At the PBE+D3(BJ) level, As substituting for S (next to 3 W) in WVS4 (P-6m2) (1 in 16) shows a density of states within about 0.4 eV of the Fermi level of 0.438 states/eV per atom, a spin polarisation near the Fermi level of -18.47 %, a net spin moment of the cell of 2.851 μB and a largest spin moment on one atom of 0.706 μB.
At the DFT-LDA level, the (1 0 0) surface of ThPd2Si2 (I4/mmm, #139) (8.4 Å film) shows a density of states within about 0.2 eV of the Fermi level of 0.699 states/eV per atom.